{"formula": "tetragonal Cl4 Cs2 F2 Ge1 (100) surface", "sg": "I4/mmm", "case": "3.5 Å film", "xc": "DFT (PBEsol)", "ionization energy [eV]": 6.50}
{"formula": "Br2 S2 Zr1", "case": "chlorine at the bromine position (ClBr) in a sheet, 25% Cl", "xc": "r2SCAN+D3(BJ)", "calculated widest gap near the Fermi level [eV]": 1.893, "calculated gap between filled and empty levels [eV]": 1.893}
{"formula": "MgV2O4", "sg": "P3m1", "xc": "r2SCAN+rVV10", "formation energy [eV per atom]": -2.78}
{"formula": "tetragonal Al1 Cu1 Ir1 Ru1 (110) surface", "sg": "P4mm", "case": "6.1 Å film", "xc": "vdW-DF3-opt1", "calculated band gap [eV]": 0.00}
{"formula": "Y2FeGa6", "sg": "Fm-3m", "xc": "hybrid DFT (HSE06)", "magnetic moment [μB per atom]": 0.28}
{"formula": "Ta4Mn", "sg": "I4/m", "case": "(110) surface, 15.3 Å film", "xc": "r2SCAN+rVV10", "work function [eV]": 4.24}
{"formula": "cubic Ir1 Y1 Zn4", "sg": "F-43m", "case": "neutral iridium on the zinc site (IrZn), 24-atom cell", "xc": "hybrid DFT (HSE06)", "calculated widest gap near the Fermi level [eV]": 0.728, "calculated gap between filled and empty levels [eV]": 0.000}
{"formula": "orthorhombic Bi2 S2 Se1 (100) surface", "sg": "Immm", "case": "12.2 Å film", "xc": "rMS-RPBEl", "ionization energy [eV]": 5.14}